Simulation summary

RPBE on r2SCAN geometries predicts that dissolved Ni in Cu in Fm-3m (remark: the same calculation in r2SCAN missed its lab check on differences between solutes) has an equilibrium vacancy-mechanism diffusion activation energy Q, measured from its lowest-energy site of 1.95 eV.